First-principles data

hybrid DFT (HSE06) run on YScIn2N4 (space group Pmm2), -3% uniaxial strain along [001], other dimensions held finished: theoretical direct band gap = 3.027 eV
hybrid DFT (HSE06) run on NaTaF₆ (sodium hexafluorotantalate) (space group Fm-3m, No. 225) finished: theoretical direct band gap = 8.597 eV